Computed values

3C-GaP, antisite P on the Ga sublattice (P_Ga), charge 0, C3v symmetry; DFT (r2SCAN); mean distance from P to 3 P neighbours (for the defect's P, 64-site cell, one k-point): 2.226 Å; net spin moment: 0 μB